Computed values

PET-OMAD-S (machine-learned potential) run on PSY₂ (C2/m) finished: highest zone-centre vibration of the computed cell = 324.5 cm⁻¹
GGA-PBEsol run on Mg2AlNbO6 (Fm-3m) finished: highest zone-centre vibration of the computed cell = 945.7 cm⁻¹, median energy of the optical transitions = 6.313 eV
GGA-PBEsol run on Sn2SSe (Cm) finished: highest zone-centre vibration of the computed cell = 181.3 cm⁻¹
PET-OMat-S (machine-learned potential) run on Ta₂TiW₂ (P1̄) finished: highest zone-centre vibration of the computed cell = 230.4 cm⁻¹
DFT-LDA run on cubic BaO₃Zr (Pm3̄m) finished: highest zone-centre vibration of the computed cell = 818.0 cm⁻¹
r²SCAN+D3(BJ) run on Cl₃Cu (C2/m), -2.4% strain applied along the [001] axis finished: highest zone-centre vibration of the computed cell = 298.4 cm⁻¹, largest spin moment on one atom = 0.780 μB, energy relative to the unstrained cell = 0.939 meV/atom, uniaxial stress, positive in tension = -0.595 GPa
PET-OMat-S (machine-learned potential) run on Br₂ClCs₂I₃Pb (Fmm2) finished: highest zone-centre vibration of the computed cell = 215.2 cm⁻¹
r²SCAN run on PdIn2 (Fm-3m) finished: highest zone-centre vibration of the computed cell = 167.9 cm⁻¹, Poisson's ratio (Hill average) = 0.370, longitudinal speed of sound in a polycrystal = 3.812 km/s, transverse speed of sound in a polycrystal = 1.730 km/s, elastic Debye temperature = 207.5 K
r²SCAN+D3(BJ)-ATM run on BeZnTe2 (P-4m2) finished: highest zone-centre vibration of the computed cell = 470.6 cm⁻¹, energy of mixing from ZnTe and BeTe in the F-43m structure = 19.61 meV/atom
HSE run on Au2Al2SeS3 (P1) finished: highest zone-centre vibration of the computed cell = 435.2 cm⁻¹, energy of mixing from AuAlS2 and AuAlSe2 in the P2/c structure = 8.204 meV/atom
SOGGA run on AlSSe₃W (Amm2) finished: highest zone-centre vibration of the computed cell = 401.3 cm⁻¹
r²SCAN run on AlInSSe₃Zn (P1) finished: highest zone-centre vibration of the computed cell = 418.4 cm⁻¹, energy of mixing from ZnInAlS4 and ZnInAlSe4 in the I-4 structure = 3.170 meV/atom
MACE-MPA-0 (machine-learned potential) run on HfLaO₆Sr₂ (C2/m) finished: highest zone-centre vibration of the computed cell = 650.4 cm⁻¹
r²SCAN run on BrCl₃F₄KRb₃ (Amm2) finished: highest zone-centre vibration of the computed cell = 416.4 cm⁻¹, energy of mixing from KRb3Cl4F4 and KRb3Br4F4 in the Amm2 structure = -0.502 meV/atom
PET-MAD-S 1.6 (machine-learned potential) run on CaN₂Zr (R3̄m) finished: highest zone-centre vibration of the computed cell = 613.8 cm⁻¹
r²SCAN run on B1 BaSe finished: highest zone-centre vibration of the computed cell = 117.9 cm⁻¹
GGA-PBEsol run on SSc₄Se₅ (Fdd2) finished: highest zone-centre vibration of the computed cell = 302.7 cm⁻¹, energy of mixing from Sc2S3 and Sc2Se3 in the Fddd structure = 2.271 meV/atom, hole mass (harmonic mean over directions) = 0.309 m_e
PET-OMat-S (machine-learned potential) run on NiO (R-3m), -2% uniaxial strain along [1-100] finished: highest zone-centre vibration of the computed cell = 530.4 cm⁻¹, energy relative to the unstrained cell = 2.721 meV/atom, uniaxial stress, positive in tension = -4.620 GPa
GGA-PBEsol run on NaTlSe2S (Cm) finished: highest zone-centre vibration of the computed cell = 319.9 cm⁻¹, energy of mixing from NaTlS3 and NaTlSe3 in the Cm structure = 32.75 meV/atom
MACE-MPA-0 (machine-learned potential) run on HfKTe₂ (R3m) finished: highest zone-centre vibration of the computed cell = 146.1 cm⁻¹
r²SCAN+D3(BJ) run on BrCl₂I₃Rh₂ (P1) finished: highest zone-centre vibration of the computed cell = 287.7 cm⁻¹, energy of mixing from RhClI2 and RhClBr2 in the C2/m structure = 2.256 meV/atom
r²SCAN run on AgHg₂InSe₄ (I4̄2m) finished: highest zone-centre vibration of the computed cell = 199.7 cm⁻¹
HSE run on Br₃CsSn (R3̄c) finished: highest zone-centre vibration of the computed cell = 150.6 cm⁻¹
DFT-LDA run on B₂NP (Amm2) finished: highest zone-centre vibration of the computed cell = 1278 cm⁻¹